Simulation summary

According to ωB97M-V//ωB97X-D3(BJ), the gas-phase dissociation RuH(hfac)(CO)2⁺ → Ru(hfac)(CO)2 + H⁺ (hfac: hexafluoroacetylacetonato) (remark: not checked against measurements) has a dissociation energy at 0 K of 7.31 eV.

According to ωB97M-V//ωB97X-D3(BJ), the gas-phase dissociation Pt(MeCp)Me2(NH2)⁻ (rearranged) → Pt(MeCp)Me(NH2)⁻ + CH3 (remark: not checked against measurements) has a dissociation energy at 0 K of 1.44 eV.

According to ωB97M-V//ωB97X-D3(BJ), the gas-phase dissociation LaEt2(NH2)⁺ → LaEt2⁺ + NH2 (remark: not checked against measurements) has a dissociation energy at 0 K of 2.18 eV.